Formula & Symmetry & System & Method & Result \\
\hline
Ni$_{5}$Pd$_{4}$Fe$_{2}$Mn & Pmm2 & +2% (001) biaxial strain, out-of-plane dimension fixed & DFT (LDA) & electronic DOS in a window of about ±0.4 eV centered on the Fermi energy 1.009 states/eV per atom; spin polarization near the Fermi level -39.75 %; maximum atom-resolved spin moment 3.420 Bohr magnetons \\
C5Si7 & P3m1 & at 4.5 GPa & GFN1-xTB (tight binding) & electronic DOS in a window of about ±0.4 eV centered on the Fermi energy 0.162 states/eV per atom \\